First-principles data

When MnHf3N4 (Pm-3m) (partner: MgO(001)) is calculated with a learned potential, on a structure that it relaxed and DFT didn't, the MLIP work of adhesion to MgO(001) (MLIP-relaxed structure, no DFT relaxation) is 2.12 J m-2.